Simulation summary

Formula  Symmetry  Method  Remark  Magnetic moment [μB per atom]
Mg3N2  R-3c  r2SCAN  -  0.00
mitrofanovite Pt3Te4  -  optB86b-vdW  -  0.00
Cs5Tl3Ni8Cr12O48  P1, triclinic  r2SCAN+U  the magnetic order is undecided  0.05
LaCu3Sc2O6  P-62m, hexagonal  r2SCAN  -  0.00
Rb4Pt3S5  R3c, rhombohedral  r2SCAN  -  0.00
Ga5Si2As5  P-421c, tetragonal  r2SCANh  -  0.00
K3LiFeH6  R-3c, rhombohedral  r2SCAN+rVV10  -  0.00
GaGeAsS  P-6m2, hexagonal  vdW-DF3-opt2  -  0.00
CsTlAg2I4  P4/mcc, tetragonal  r2SCAN+rVV10  -  0.00
E-phase TiNiSi  -  r2SCAN  -  0.00
NaBa2Nb4O12  P4/mmm, tetragonal  r2SCAN  -  0.00
ferberite (iron tungstate)  -  r2SCAN+U  -  0.00
Li3Sm3Te2O12  Ia-3d  HSE06  4f moments left out  0.00
KLiLu2O4  R3m, rhombohedral  HSE06  -  0.00
Re3IrSi4  R3, rhombohedral  r2SCAN  -  0.00
TiVON  P4/mmm, tetragonal  r2SCAN  -  0.00
TcBe3  Pm-3m, cubic  r2SCAN  -  0.11
Mo2Si2O7  P21/c  r2SCAN+U  -  0.00
Cs2InBi  I41cd, tetragonal  r2SCAN+rVV10  -  0.00
Bi6TeO12  R-3, rhombohedral  r2SCAN  -  0.00
NbB4  P63/mmc, hexagonal  PBEsol  -  0.00
Ti2VC3  P63/mmc, hexagonal  PBEsol  -  0.00
In4Al3P7  I-4m2, tetragonal  r2SCAN  -  0.00
ZrNi2B2C  P4/nmm  r2SCAN  the magnetic order is undecided  0.00